When VCrNi8 (space group P4/m) is calculated with BEEF-vdW, the E_f is -0.08 eV atom⁻¹.
We ran MS-B86bl on VPt5 (space group Cmmm) (cell parameters taken from TiPt5) and found that its magnetic moment is 0.19 μ_B/atom.
When MgSc2In (space group Pmmm) is calculated with DFT (PBEsol), the E_f is -0.29 eV atom⁻¹.
We ran HSE06 hybrid DFT on Cd2Ge2As3P (space group C2) and found that its directional harmonic mean hole mass ⟨1/mh*⟩⁻¹ is 0.110 m_e and its mixing energy relative to CdGeP2 and CdGeAs2 in the I-42d structure is 2.883 meV per atom.
When Mg2SnSiP4 (space group I-4) is calculated with DFT (PBEsol), the mean atomic volume is 22.7 Å^3/atom.
When RhNiMgIn (space group Pmmm) is calculated with OFR2, the mean atomic volume is 14.8 Å^3/atom.
We ran OFR2 on GaAlSSe2 (space group Cc) (-4.5% biaxial strain in the (001) plane) and found that its computed minimum direct band gap is 2.256 eV.
When CaAu2Al (space group R-3m) is calculated with DFT (PBEsol), the mean atomic volume is 21.0 Å^3/atom.
We ran DFT (PBEsol) on Be4Se3O (space group P-43m) (uniaxial [110] strain of +2%) (remark: without LO-TO splitting) and found that its ω_max(Γ) is 644 1/cm.
When AlCo2Ni (space group P4/mmm) is calculated with MACE-MPA-0 (machine-learned potential), the minimum optical phonon frequency ω_min at the Γ point (imaginary modes negative) is 134.1 1/cm.
When Mg2Cd3S4Se (space group R3m) (+0.75% equibiaxial strain in (10-10)) is calculated with r2SCAN meta-GGA, the strain energy per atom is 0.715 meV per atom and the average in-plane stress (tensile positive) is 0.610 GPa.
When RbNa5H6 (space group P-62m) is calculated with DFT (PBEsol), the conduction-band effective mass is 0.55 m_e.
We ran DFT (PBEsol) on MgYPt2 (space group Fm-3m) and found that its C44 is 35.92 GPa, its orientationally averaged unscreened plasma frequency is 6.925 eV, its (ρλ)_avg over directions is 8.794 10⁻¹⁶ Ω m², its Poisson's ratio (Voigt–Reuss–Hill average) is 0.410, its vL (polycrystal) is 3.651 km/s and its transverse elastic wave velocity in the polycrystal is 1.426 km/s.
When AlRu2B2 (space group P4/mbm) is calculated with AM05, the density of electronic states g(E) within roughly 0.2 eV on either side of the Fermi level is 0.395 states/eV per atom.
When LiBaN (space group P42/mmc) is calculated with r2SCAN meta-GGA, the computed bandgap energy is 0.00 eV.
When InAl3N2As2 (space group P3m1) (-1% equibiaxial strain in (11-20)) is calculated with DFT (PBEsol), the strain component in the direction normal to (11-20) is 1.000 %.